We ran ωB97M-V//PBE0-D3(BJ) on the gas-phase reaction In(SiH3)Cl2 → InCl2 + SiH3 (remark: not checked against measurements) and found that its BDE_298 is 262.4 kJ mol⁻¹, its Gibbs free energy of reaction at 298 K and 1 bar is 215 kJ mol⁻¹, its Gibbs free energy of reaction at 500 K and 1 bar is 181 kJ mol⁻¹ and its Gibbs free energy of reaction at 700 K and 1 bar is 147 kJ mol⁻¹.